Computed values

ordered Ga<sub>0.5</sub>Al<sub>0.5</sub>N (space group Pmc2<sub>1</sub>, orthorhombic) / hybrid DFT (HSE06) / magnetic moment per atom 0.00 μ_B/atom